Calculated properties

When amorphous C53H19Si19O9 at 2.348 g/cm³ is calculated with r2SCAN+rVV10 (remark: a learned potential made the glass), the harmonic vibrational heat capacity per unit mass at 500 K is 1.21 J g⁻¹ K⁻¹ and the harmonic vibrational heat capacity per unit mass at 600 K is 1.33 J g⁻¹ K⁻¹. We ran r2SCAN+rVV10 on melt-quenched amorphous Si–As–Sb–Se (27 at.% Si, 7 at.% As, 8 at.% Sb and 58 at.% Se) (remark: a learned potential made the glass) and found that its mass density is 3.729 g/cm^3, its Young's modulus of elasticity is 16.853 GPa, its average CN is 2.687, its mean bond length ⟨d⟩ is 2.366 angstrom and its formation energy per atom is -0.308 eV/atom. We ran r2SCAN+rVV10 on amorphous Hf56Sc44 oxide (remark: a learned potential made the glass) and found that its harmonic vibrational heat capacity per unit mass at 100 K is 0.138 J g⁻¹ K⁻¹, its harmonic vibrational heat capacity per unit mass at 150 K is 0.215 J g⁻¹ K⁻¹, its harmonic vibrational heat capacity per unit mass at 200 K is 0.277 J g⁻¹ K⁻¹, its harmonic vibrational heat capacity per unit mass at 250 K is 0.322 J g⁻¹ K⁻¹, its harmonic vibrational heat capacity per unit mass at 300 K is 0.355 J g⁻¹ K⁻¹ and its harmonic vibrational heat capacity per unit mass at 400 K is 0.396 J g⁻¹ K⁻¹. When Rh on Ge's site in amorphous GeO2 is calculated with HSE06 (remark: this method missed its lab check; a learned potential made the glass), the SD of vertical charge transition level from E_VBM across defect sites (q: +1 → 0) is 0.21 eV, the SD of vertical charge transition level from E_VBM across defect sites (q: 0 → +1) is 0.30 eV, the SD of vertical charge transition level from E_VBM across defect sites (q: 0 → -1) is 0.26 eV, the SD of vertical charge transition level from E_VBM across defect sites (q: -1 → 0) is 0.23 eV and the SD of vertical charge transition level from E_VBM across defect sites (q: -2 → -1) is 0.68 eV. When melt-quenched amorphous indium zinc oxide (In₀.₇₃Zn₀.₂₇O₁.₃₆₅) is calculated with r2SCAN+rVV10 (remark: a learned potential made the glass), the mass density is 6.57 g/cm^3. When melt-quenched amorphous Ta₀.₆La₀.₂₉Si₀.₀₆Hf₀.₀₅Ox is calculated with r2SCAN with HSE06's shift (remark: a learned potential made the glass), the theoretical Tauc optical gap is 4.852 eV and the n at 633 nm is 2.062. When amorphous Si61La34Al5 oxynitride with 19% N is calculated with r2SCAN+rVV10 (remark: a learned potential made the glass), the harmonic vibrational heat capacity per unit mass at 100 K is 0.194 J g⁻¹ K⁻¹, the harmonic vibrational heat capacity per unit mass at 150 K is 0.288 J g⁻¹ K⁻¹, the harmonic vibrational heat capacity per unit mass at 200 K is 0.364 J g⁻¹ K⁻¹, the harmonic vibrational heat capacity per unit mass at 250 K is 0.426 J g⁻¹ K⁻¹, the harmonic vibrational heat capacity per unit mass at 300 K is 0.476 J g⁻¹ K⁻¹ and the harmonic vibrational heat capacity per unit mass at 400 K is 0.550 J g⁻¹ K⁻¹. We ran r2SCAN+rVV10 on amorphous La42Ta31Ge27 oxide (remark: a learned potential made the glass; this method failed its lab check; its conductivities tend to be low) and found that its thermal conductivity at 300 K from Allen-Feldman theory is 0.633 W m-1 K-1 and its thermal diffusivity κ/(ρc) at 300 K is 0.290 mm²/s.